Compound & Space group & Case & Method & Result \\
\hline
tetragonal Pb4S2SeTe & No. 99 & uniaxial strain ε = +3% along [100] & rev-vdW-DF2 & E_strain 4.413 meV/atom; axial stress under uniaxial loading (tensile positive) 1.550 GPa \\
orthorhombic GaH4InNa2 & No. 38 & uniaxial strain ε = +2.4% along [001] & PET-OMat-S (machine-learned potential) & E_strain 0.904 meV/atom; axial stress under uniaxial loading (tensile positive) 0.710 GPa \\
tetragonal Al2InN4Y & No. 82 & biaxially strained by +4.5% in the (001) plane, cell otherwise fixed & r²SCAN & E_strain 54.90 meV/atom; half-trace of the in-plane stress tensor (compression negative) 13.72 GPa \\
hexagonal SZn & - & uniaxial strain ε = +2.4% along [11-20] & r²SCAN & E_strain 3.113 meV/atom; axial stress under uniaxial loading (tensile positive) 2.243 GPa \\
kesterite Cu2ZnSnSe4 & I-4 & +4.5% shear strain between [110] and [001] & r²SCAN+D3(BJ) & E_strain 5.424 meV/atom; τ 1.696 GPa \\
rhombohedral GaInO4Zn & No. 160 & (10-10)-plane biaxial strain: +0.5% & PBEsol & E_strain 0.268 meV/atom; half-trace of the in-plane stress tensor (compression negative) 1.182 GPa \\
tetragonal AsIn4N2P & No. 82 & (001)-plane biaxial strain: -1.5% & r²SCAN & E_strain 3.082 meV/atom; half-trace of the in-plane stress tensor (compression negative) -1.622 GPa \\
orthorhombic Se4Si3 & No. 55 & uniaxial strain ε = +1.6% along [010] & r²SCAN & E_strain 0.970 meV/atom; axial stress under uniaxial loading (tensile positive) -0.768 GPa \\
27R-CSi & - & uniaxial strain ε = +2% along [0001] & PET-OMat-S (machine-learned potential) & E_strain 6.596 meV/atom; axial stress under uniaxial loading (tensile positive) 9.938 GPa \\
orthorhombic Ge3Ti2Zn & No. 38 & (100)-plane biaxial strain: +1% & PET-OMAD-S (machine-learned potential) & E_strain 1.656 meV/atom; half-trace of the in-plane stress tensor (compression negative) 1.752 GPa \\
rocksalt OZn & - & uniaxial strain ε = -0.5% along [001] & AM05 & E_strain 0.116 meV/atom; axial stress under uniaxial loading (tensile positive) -0.818 GPa \\
orthorhombic LaPt2Y & No. 38 & (001)-plane biaxial strain: +1.6% & MACE-MPA-0 (machine-learned potential) & E_strain 4.240 meV/atom; half-trace of the in-plane stress tensor (compression negative) 1.724 GPa \\
trigonal ordered HgSe0.5Te0.5 & No. 156 & uniaxial strain ε = +2.25% along [1-100] & BEEF-vdW & E_strain 1.370 meV/atom; axial stress under uniaxial loading (tensile positive) 0.607 GPa \\
cubic BaSi2 & - & (111)-plane biaxial strain: +1% & MACE-MPA-0 (machine-learned potential) & E_strain 1.696 meV/atom; half-trace of the in-plane stress tensor (compression negative) 1.052 GPa \\
rhombohedral ordered MgS0.5Te0.5 & No. 160 & +3% shear deformation between [1-100] and [0001] & r²SCAN+SOC & E_strain 1.028 meV/atom; τ 0.399 GPa \\
antifluorite Li2O & - & uniaxial strain ε = +3% along [111] & rigid-ion Morse (force field) & E_strain 3.879 meV/atom; axial stress under uniaxial loading (tensile positive) 5.032 GPa \\
rhombohedral AgLuSSe & No. 166 & (11-20)-plane biaxial strain: -3% & r²SCAN+D3(BJ) & E_strain 8.463 meV/atom; half-trace of the in-plane stress tensor (compression negative) -2.095 GPa \\
rhombohedral CsErS2 & No. 166 & (0001)-plane biaxial strain: +1.2% & PET-OMat-S (machine-learned potential) & E_strain 2.270 meV/atom; half-trace of the in-plane stress tensor (compression negative) 1.033 GPa \\
triclinic Br2NbTe2 & No. 2 & (001)-plane biaxial strain: +4.5% & rVV10 & E_strain 29.24 meV/atom; half-trace of the in-plane stress tensor (compression negative) 3.200 GPa \\
monoclinic CsH4N2Rb & No. 6 & (001)-plane biaxial strain: +1.5% & r²SCAN & E_strain 0.503 meV/atom; half-trace of the in-plane stress tensor (compression negative) 0.316 GPa \\
orthorhombic AlN7Sc6 & No. 71 & (001)-plane biaxial strain: +1.6% & PET-OMAD-S (machine-learned potential) & E_strain 7.804 meV/atom; half-trace of the in-plane stress tensor (compression negative) 7.056 GPa \\
trigonal Al2BP3 & No. 156 & uniaxial strain ε = +1% along [0001] & PBEsol & E_strain 1.101 meV/atom; axial stress under uniaxial loading (tensile positive) 2.084 GPa \\
hexagonal AsCaCdH & No. 186 & uniaxial strain ε = +0.5% along [11-20] & r²SCAN+D3(BJ) & E_strain 0.135 meV/atom; axial stress under uniaxial loading (tensile positive) 0.437 GPa \\
orthorhombic Cd2O4Sn & - & +3.6% shear deformation between [001] and [010] & PBEsol+D3 & E_strain 2.885 meV/atom; τ 2.047 GPa \\
hexagonal CuLa3Se7Sn & No. 173 & (0001)-plane biaxial strain: -2.4% & PBEsol & E_strain 6.983 meV/atom; half-trace of the in-plane stress tensor (compression negative) -1.594 GPa \\
monoclinic ordered Sn0.375Si0.125Ge0.5 & No. 8 & uniaxial strain ε = -1.5% along [001] & PET-OMat-S (machine-learned potential) & E_strain 1.401 meV/atom; axial stress under uniaxial loading (tensile positive) -1.040 GPa \\
trigonal B4P3Sb & No. 156 & uniaxial strain ε = +0.5% along [1-100] & r²SCAN & E_strain 0.349 meV/atom; axial stress under uniaxial loading (tensile positive) 1.692 GPa \\
orthorhombic Al2NP & No. 26 & uniaxial strain ε = -3% along [010] & SevenNet-l3i5+D3(BJ) (machine-learned potential) & E_strain 4.205 meV/atom; axial stress under uniaxial loading (tensile positive) -3.164 GPa \\
AlB6N4P3 & R3m & +3% biaxial strain in the (0001) plane & MACE-MPA-0 (machine-learned potential) & E_strain 21.99 meV/atom; half-trace of the in-plane stress tensor (compression negative) 12.50 GPa \\
monoclinic Fe2OsP8Ru & No. 12 & +2% [001] uniaxial strain, lateral dimensions fixed & r²SCAN & E_strain 8.279 meV/atom; axial stress under uniaxial loading (tensile positive) 9.403 GPa \\
triclinic BiInO8Ta2 & No. 2 & (001)-plane biaxial strain: -1.6% & MACE-MPA-0 (machine-learned potential) & E_strain 4.398 meV/atom; half-trace of the in-plane stress tensor (compression negative) -3.401 GPa \\
CdZn2SeTe2 & P2 & +1.2% uniaxial strain along [010] & PET-OMAD-S (machine-learned potential) & E_strain 0.740 meV/atom; axial stress under uniaxial loading (tensile positive) 0.768 GPa \\